Computed values

1. orthorhombic SrAl₂S₂Se₂ in No. 66: DFT-PBEsol electron effective mass 0.25 m_0
2. monoclinic Ti₃ZnAl in No. 15, Al-site Hg, 1 in 6: hybrid DFT (HSE06) DOS within ~0.4 eV of EF 0.617 states/eV per atom